formula & system & theory & remark & activation energy (E$_{a}$) relative to the adsorbed reactant state [eV] \\
\hline
reaction Cu(iPr-amd)* → Cu* + iPr-amd* on Al-terminated θ-CuAl2(001) precovered with 5.5 C2H5 per nm² & 1.83 nm² cell, iPr-amd: N,N'-diisopropylacetamidinate & RPBE//rev-vdW-DF2 & the surface itself rearranges; the layer rearranges into a higher form than its reference, and a lower one may exist; an adsorbed state may be short-lived; the reactant is unbound in this method, so this means little & 1.06 \\